First-principles data

* Mg3MnTe4 in Pmn21: r²SCAN+rVV10 and HSE06 strongest infrared line 236 cm-1, strongest infrared line's intensity 467 km/mol, total infrared intensity 1861 km/mol, highest polar longitudinal frequency 286 cm-1
* rhombohedral CrInO₆Sr₃ in R-3c, #167: r²SCAN+U and HSE06 strongest infrared line 305 cm-1, strongest infrared line's intensity 1386 km/mol, total infrared intensity 6982 km/mol, highest polar longitudinal frequency 605 cm-1
* orthorhombic BaSn₂Sr₃ in Pmc2₁, #26: r2SCAN meta-GGA strongest infrared line 122 cm-1, strongest infrared line's intensity 162 km/mol, total infrared intensity 1269 km/mol, highest polar longitudinal frequency 144 cm-1
* triclinic UH₄C₈O₆ in P-1, #2: r²SCAN+rVV10 and r²SCAN strongest infrared line 1499 cm-1, strongest infrared line's intensity 3786 km/mol, total infrared intensity 11038 km/mol, highest polar longitudinal frequency 3203 cm-1
* hexagonal FeInLa₃S₇ in P6₃, #173: r²SCAN and HSE06 strongest infrared line 173 cm-1, strongest infrared line's intensity 1606 km/mol, total infrared intensity 5874 km/mol, highest polar longitudinal frequency 371 cm-1
* monoclinic S₂Y in P2₁/c, #14: r2SCAN meta-GGA strongest infrared line 221 cm-1, strongest infrared line's intensity 385 km/mol, total infrared intensity 1436 km/mol, highest polar longitudinal frequency 319 cm-1
* monoclinic Li₃O₄Ta in P2/c, #13: r2SCAN meta-GGA strongest infrared line 282 cm-1, strongest infrared line's intensity 580 km/mol, total infrared intensity 6087 km/mol, highest polar longitudinal frequency 830 cm-1
* BaP2 in P21/c: r²SCAN+rVV10 and r²SCAN strongest infrared line 151 cm-1, strongest infrared line's intensity 202 km/mol, total infrared intensity 608 km/mol, highest polar longitudinal frequency 421 cm-1
* spinel Cr₂MnS₄: r²SCAN and HSE06 strongest infrared line 310 cm-1, strongest infrared line's intensity 1182 km/mol, total infrared intensity 1987 km/mol, highest polar longitudinal frequency 390 cm-1
* monoclinic H₄KLiN₂O₆S₂ in P2₁, #4: r2SCAN meta-GGA strongest infrared line 3308 cm-1, strongest infrared line's intensity 462 km/mol, total infrared intensity 7553 km/mol, highest polar longitudinal frequency 3496 cm-1
* monoclinic Ge₂Se₄Si in P2₁/c, #14: r²SCAN+rVV10 and r²SCAN strongest infrared line 86 cm-1, strongest infrared line's intensity 366 km/mol, total infrared intensity 2069 km/mol, highest polar longitudinal frequency 449 cm-1
* InAl3Sb4 in P-43m: r²SCAN+rVV10 and r²SCAN strongest infrared line 308 cm-1, strongest infrared line's intensity 1293 km/mol, total infrared intensity 1619 km/mol, highest polar longitudinal frequency 331 cm-1
* triclinic I₄O₁₂Ti in P-1, #2: r2SCAN meta-GGA strongest infrared line 617 cm-1, strongest infrared line's intensity 4321 km/mol, total infrared intensity 21666 km/mol, highest polar longitudinal frequency 877 cm-1
* BiMg2ScO6 in R3: r2SCAN meta-GGA strongest infrared line 450 cm-1, strongest infrared line's intensity 1668 km/mol, total infrared intensity 8168 km/mol, highest polar longitudinal frequency 684 cm-1
* monoclinic Ag₂CdS₃SeSn in Cm, #8: r²SCAN+rVV10 and r²SCAN strongest infrared line 323 cm-1, strongest infrared line's intensity 329 km/mol, total infrared intensity 1770 km/mol, highest polar longitudinal frequency 353 cm-1
* rhombohedral Br₆CdRb₄ in R-3c, #167: r²SCAN+rVV10 and r²SCAN strongest infrared line 112 cm-1, strongest infrared line's intensity 213 km/mol, total infrared intensity 668 km/mol, highest polar longitudinal frequency 151 cm-1
* orthorhombic CsGdMnSe₃ in Cmcm, #63: r²SCAN+rVV10 and HSE06 strongest infrared line 127 cm-1, strongest infrared line's intensity 285 km/mol, total infrared intensity 959 km/mol, highest polar longitudinal frequency 265 cm-1
* triclinic Ca₄O₂₀Si₄Ti₃Zr in P-1, #2: r2SCAN meta-GGA strongest infrared line 472 cm-1, strongest infrared line's intensity 7209 km/mol, total infrared intensity 41700 km/mol, highest polar longitudinal frequency 1020 cm-1
* monoclinic MnO₈Se₂ in C2/m, #12: r²SCAN+rVV10 and HSE06 strongest infrared line 504 cm-1, strongest infrared line's intensity 1956 km/mol, total infrared intensity 6580 km/mol, highest polar longitudinal frequency 1036 cm-1
* triclinic CuLu₃O₆ in P-1, #2: r2SCAN meta-GGA strongest infrared line 334 cm-1, strongest infrared line's intensity 1431 km/mol, total infrared intensity 6791 km/mol, highest polar longitudinal frequency 663 cm-1
* SrErCuS3 in Cmcm: r2SCAN meta-GGA strongest infrared line 193 cm-1, strongest infrared line's intensity 692 km/mol, total infrared intensity 1996 km/mol, highest polar longitudinal frequency 303 cm-1
* orthorhombic Bi₂Se₃ in Pnma, #62: r²SCAN+rVV10 and r²SCAN strongest infrared line 76 cm-1, strongest infrared line's intensity 859 km/mol, total infrared intensity 2335 km/mol, highest polar longitudinal frequency 193 cm-1
* orthorhombic B₃La₂Na₃O₉ in Amm2, #38: r2SCAN meta-GGA strongest infrared line 1245 cm-1, strongest infrared line's intensity 2872 km/mol, total infrared intensity 11827 km/mol, highest polar longitudinal frequency 1381 cm-1
* orthorhombic Ba₃BiP in Pnma, #62: r²SCAN+rVV10 and r²SCAN strongest infrared line 181 cm-1, strongest infrared line's intensity 458 km/mol, total infrared intensity 1736 km/mol, highest polar longitudinal frequency 244 cm-1